Simulation summary

1. Al$_3$Sc (space group Pm$\bar{3}$m), antisite mixing between the sublattices, long-range order parameter S = 0.49, with 1 fully ordered and 0 fully disordered: DFT (PBEsol) typical d$_{NN}$(Sc–Sc) 2.99 Å, typical shortest Sc–Al distance for each Sc atom 2.85 Å, typical d$_{NN}$(Al–Al) 2.83 Å